We ran r2SCAN+rVV10 on Cs3Ho3US8 (cesium holmium uranium sulfide) (space group R-3m, rhombohedral) and found that its m_n* parallel to the (001) plane is 3.2 m_e.
When FeGa2Cl6 (space group C2/c) is calculated with r2SCAN+U+rVV10, the ΔE_f is -1.1 eV/atom.
We ran r²SCAN on Ca2Ni4PdAs3 (calcium nickel palladium arsenide) (space group P-4m2, tetragonal) (remark: metallic, and in good metals electrons carry most of the heat) and found that its B/G is 3.32, its longitudinal elastic wave velocity (v_l) is 4.94 km/s, its S-wave velocity V_S is 2.29 km/s, its mean sound speed is 2.58 km/s, its Debye characteristic temperature is 304 K and its minimum phonon thermal conductivity is 0.83 W/m·K.
When RbPaF6 (rubidium protactinium fluoride) (space group Cmme, orthorhombic) is calculated with r2SCAN+rVV10, the Rb 4p orbital occupancy per atom is 6.0, the occupied Rb 4p band centre relative to the VBM is -6.82 eV, the Pa 6d orbital occupancy per atom is 1.3, the occupied Pa 6d band centre relative to the VBM is -2.70 eV, the Pa 5f orbital occupancy per atom is 1.3 and the occupied Pa 5f band centre relative to the VBM is -1.45 eV.
We ran r2SCAN+rVV10 on MgN2I2 (space group C2/m) and found that its ΔE_f is -0.7 eV/atom.
We ran r²SCAN on ZrAsP (space group Pnma, orthorhombic) and found that its perceptual lightness L* is 75, its CIELAB a* is 1, its CIE 1976 b* coordinate is -4 and its CIE 1976 a,b chroma is 4.
When TaNbIn (space group I4mm) is calculated with r²SCAN, the unscreened free-carrier plasma energy ħω_p is 4.22 eV, the minimum unscreened ħω_p over polarizations is 2.41 eV, the lowest bulk plasmon energy is 17.95 eV, the α_s (opaque sample) is 47 %, the luminous transmittance of a 10 nm thick film is 24 % and the energy width ΔE of the hyperbolic window is 0.00 eV.
We ran r²SCAN on Pd6AuZn5 (space group Immm) and found that its average volume of palladium atoms by Bader partitioning is 16.4 Å^3, its average volume of gold atoms by Bader partitioning is 18.0 Å^3 and its average volume of zinc atoms by Bader partitioning is 11.2 Å^3.
When the Ta-Ni-Zn compound TaNi3Zn2 (space group P4/mmm, tetragonal) is calculated with r²SCAN, the modulus of elasticity in shear is 69.7 GPa, the elastic modulus is 186 GPa, the Poisson's coefficient ν is 0.33, the density is 10.9 g/cc, the bulk modulus −V(∂P/∂V) is 186 GPa and the universal anisotropy is 2.0.
We ran r²SCAN on Ag5CuSe4 (silver copper selenide) (space group Immm, orthorhombic) and found that its closest Cu–Se contact distance is 2.49 Å and its closest Ag–Se contact distance is 2.59 Å.
When CsNaAg2Po2 (space group P-3m1, trigonal) is calculated with r2SCAN+rVV10, the Fermi-level density of states g(E_F) in the presence of SOC is 0.002 per eV per atom.
When Mg2AlO2(BO3) (space group Pbam, orthorhombic) is calculated with r²SCAN, the volume is 9 Å^3/atom.